With PET-MAD-S 1.6 (machine-learned potential), we obtain for a (110) slab of beta-zinc pyrovanadate (15.1 Å slab) a surface energy of 0.49 J/m2. Calculations on a (111) slab of L12 Ag3Mg (4.8 Å slab) with GGA-PBE (remark: doubtful: the k-mesh, or the interpolation on it, may be too coarse) yield a surface energy of 0.72 J/m2. Calculations on a (0001) slab of ferric oxide in #167 (8.8 Å slab) with GGA-PBEsol (remark: doubtful) yield a surface energy of 1.45 J/m2. Measurements on Fe2O3 (haematite, R-3c) find a mean surface energy of 1.357 J/m² (surface free energy in vacuo). Calculations on a (11-20) slab of ordered YSc0.5Al0.5N2 in #160 (4.9 Å slab) with GGA-PBE yield a surface energy of 2.27 J/m2. Calculations on a (11-20) slab of scandium aluminate in #161 (5.1 Å slab) with GGA-PBEsol yield a surface energy of 1.55 J/m2. Calculations on a (11-20) slab of HfMoN2 in #187 (8.9 Å slab) with GGA-PBE (remark: doubtful: it includes the strain energy of another functional's geometry) yield a surface energy of 1.41 J/m2. Calculations on a (11-20) slab of NiAs-type PtSn in #194 (4.1 Å slab) with MACE-MPA-0 (machine-learned potential) yield a surface energy of 0.77 J/m2. Calculations on a (110) slab of L10 MnGa in #123 (7.7 Å slab) with CHGNet 0.3.0 (machine-learned potential) yield a surface energy of 0.76 J/m2. With PET-OMat-S (machine-learned potential), we obtain for a (11-20) slab of FePtSi4 in #166 (5.7 Å slab) a surface energy of 1.38 J/m2. With MACE-MPA-0 (machine-learned potential), we obtain for a (11-20) slab of β-molybdenum diboride (7.5 Å slab) a surface energy of 3.10 J/m2. Calculations on a (100) slab of rutile tin dioxide (7.2 Å slab) with DFT-LDA (remark: doubtful: it includes the strain energy of another functional's geometry) yield a surface energy of 1.53 J/m2. Calculations on the (11-20) surface of In2Ga2AlSb5 in R3m (6.8 Å film) with GGA-PBE yield a surface energy of 0.41 J/m2. Calculations on the (100) surface of IrNiGe2 in Pmn21 (7.3 Å film) with GGA-PBE yield a surface energy of 1.55 J/m2. With RPBE, we obtain for the (111) surface of L12 Pt3Mn in Pm-3m (9.1 Å film) (remark: doubtful: it includes the strain energy of another functional's geometry) a surface energy of 1.39 J/m2. Calculations on a (11-20) slab of silver chromium disulfide in #160 (6.9 Å slab) with SevenNet-l3i5 (machine-learned potential) yield a surface energy of 0.46 J/m2. With MACE-MPA-0 (machine-learned potential), we obtain for the (0001) surface of AgAl in R-3m (9.0 Å film) a surface energy of 0.74 J/m2. With DFT-LDA, we obtain for a (110) slab of TiTaNbC3 in #107 (8.9 Å slab) (remark: doubtful: it includes the strain energy of another functional's geometry) a surface energy of 2.00 J/m2. Calculations on a (100) slab of Cd2ZnS2Se in #119 (6.1 Å slab) with MACE-MPA-0 (machine-learned potential) yield a surface energy of 0.34 J/m2. Calculations on a (001) slab of NaCl-type yttrium monosulfide (11.1 Å slab) with LDA (VWN) (remark: doubtful: it includes the strain energy of another functional's geometry) yield a surface energy of 0.89 J/m2. Calculations on a (11-20) slab of InGaAsBi in #160 (8.8 Å slab) with PET-OMat-S (machine-learned potential) yield a surface energy of 0.35 J/m2. With RPBE, we obtain for a (111) slab of L12 Ni3In (8.6 Å slab) (remark: doubtful: it includes the strain energy of another functional's geometry) a surface energy of 1.22 J/m2. With GGA-PBEsol, we obtain for a (010) slab of palladium disulfide in #61 (11.2 Å slab) a surface energy of 0.68 J/m2. Calculations on the (110) surface of KNaH2 in P4/mmm (15.4 Å film) with PET-OMat-S (machine-learned potential) yield a surface energy of 0.08 J/m2. Calculations on a (11-20) slab of Cd2Mn3Te5 in #160 (6.8 Å slab) with GGA-PBEsol (remark: not the ground state) yield a surface energy of 0.35 J/m2. Calculations on a (100) slab of ordered Ta0.5Nb0.5N in #44 (8.8 Å slab) with PET-OMat-S (machine-learned potential) yield a surface energy of 2.67 J/m2. Calculations on a (110) slab of L10 iron platinum in #123 (7.6 Å slab) with GGA-PBE (remark: doubtful: it includes the strain energy of another functional's geometry) yield a surface energy of 2.19 J/m2. With GGA-PBEsol, we obtain for a (010) slab of YIn2N3 in #71 (7.2 Å slab) a surface energy of 0.94 J/m2. With GGA-PBEsol, we obtain for the (100) surface of epsilon-Ag3Sn in Pmmn (7.2 Å film) a surface energy of 0.80 J/m2. With SevenNet-0 (machine-learned potential), we obtain for a (001) slab of rutile-type iridium oxide (6.3 Å slab) a surface energy of 1.51 J/m2. With GGA-PBEsol, we obtain for a (101) slab of ZrGeSb in #129 (6.9 Å slab) a surface energy of 1.37 J/m2. Calculations on a (10-10) slab of Ti3CN2 in #164 (7.8 Å slab) with PET-OMAD-S (machine-learned potential) yield a surface energy of 3.52 J/m2. Calculations on the (11-20) surface of AgInTe2 in R3m (6.9 Å film) with PET-OMAD-S (machine-learned potential) yield a surface energy of 0.24 J/m2.